DFT results

Within HISS, a regular Si-Si bond with added H near the interface of SiO2 on Si0.75Ge0.25(001) strained to Si (1.5 Å into the Si0.75Ge0.25 from interface 1) (remark: one site in one model; the passivant doesn't stay bonded at the defect; the defect moves or rebonds away from this site; not checked against measurements) is found to have a ΔE_rxn for passivation at E_F = (E_C + E_V)/2 of Si0.75Ge0.25 (molecular H2 reservoir, negative = exothermic) of 0.27 eV. Within HSE06, the arsenic vacancy with 2 added hydrogen atoms near the interface of Al2O3 on As-terminated GaAs(001) (0.7 Å beneath the top (001) surface of GaAs, As-terminated, in contact with Al2O3, interface 1) (remark: one site in one model; includes a wider rearrangement of the stack; the defect moves or rebonds away from this site; not checked against measurements) is found to have a ΔE_rxn for passivation at E_F = (E_C + E_V)/2 of GaAs (molecular H2 reservoir, negative = exothermic) of -1.03 eV.